crystal & symmetry & theory & remark & top optical phonon [cm-1] \\
\hline
MgO$_5$Te$_2$ & Pbcn, orthorhombic & PBE0 & without LO-TO splitting & 834 \\
chalcopyrite AgAlSe$_2$ & - & HSEsol & without LO-TO splitting & 369 \\